Computed values

Task: estimate the rev-vdW-DF2 result for an In_Sn center (4-fold site) in Ag4GaSn3Sr2 [C222] (1 of 9 replaced) (remark: doubtful: it includes the strain energy of another functional's geometry).
Answer: substitution energy E_sub 0.05 eV

Q: What does r2SCAN+SOC give for a Sn_Al center in Ag6Al2La [P4/mmm] (1 of 8 replaced)?
A: The average DOS within approximately ±0.4 eV of the Fermi level is 0.386 states/eV per atom.

Q: What does PET-MAD-S 1.6 (machine-learned potential) give for the (100) facet of AuBaIn2Si [I4mm] (film 6.9 angstroms in thickness)?
A: The surface energy per unit area is 0.74 J/m^2.

Task: estimate the rVV10 result for In substituting for Sn (site 2 of 2) in Sn3Ge2Se10 [P-3m1] (1 in 9).
Answer: cell length a 3.943 Å, lattice constant c 28.05 Å, average distance from the dopant site to its 6 nearest neighbors 2.808 Å and volumetric strain based on volume per atom -0.846 %

Task: estimate the TASK result for ordered Ba2SiTe3.5S0.5 [Pm].
Answer: harmonic average of the effective mass of holes over crystal directions 1.006 m0

Task: estimate the r2SCAN result for Ca2MgTe3 [Immm] (remark: doubtful).
Answer: m_e* 0.38 m0

Q: What does r2SCAN give for the (11-20) facet of AuNi2PtSc4 [R-3m] (film 4.6 angstroms in thickness)?
A: The electron work function is 3.35 eV.

Task: estimate the GFN1-xTB (tight binding) result for AsB6N3P2 [P3m1].
Answer: average DOS within approximately ±0.4 eV of the Fermi level 0.009 states/eV per atom

Task: estimate the r2SCAN result for the (001) surface of MgSi2O5 [Cmcm] (19.2 Å film).
Answer: IP 7.60 eV

Task: estimate the r2SCAN result for the (001) facet of Ir6MnTi5 [P2/m] (film 19.8 angstroms in thickness) (remark: not the ground state).
Answer: surface energy per unit area 2.09 J/m^2

Q: What does r2SCAN give for O6SnSr2Ti [Fm-3m]?
A: The theoretical density is 5.718 g/cm³, the average nearest-neighbor distance ⟨d_NN⟩ is 2.135 Å, the cell length a is 7.982 Å and the mean Sr–neighbor distance (12 nearest neighbors) is 2.822 Å.

Task: estimate the r2SCAN+D3(BJ) result for the (001) facet of Pt12W [Im-3] (film 7.4 angstroms in thickness).
Answer: electron work function 5.59 eV

Q: What does PBEsol give for the (100) surface of TaIrNiZn [I-4m2] (3.9 Å film)?
A: The surface energy per unit area is 2.48 J/m^2.

Task: estimate the r2SCAN result for the (110) facet of SnTa8 [I4/mmm] (film 13.9 angstroms in thickness).
Answer: average DOS within approximately ±0.2 eV of the Fermi level 0.990 states/eV per atom

Q: What does PET-OMat-S (machine-learned potential) give for the (11-20) facet of Sb4Te3 [R-3m] (film 4.3 angstroms in thickness)?
A: The surface energy per unit area is 0.21 J/m^2.

Task: estimate the r2SCAN result for a neutral Rb vacancy (site 1 of 2) in Rb2KTlBr4 [P2/m] (32-atom cell).
Answer: net magnetic moment of the simulation cell (spin only) 1 μB and largest single-site spin moment (m_max) 0.127 μB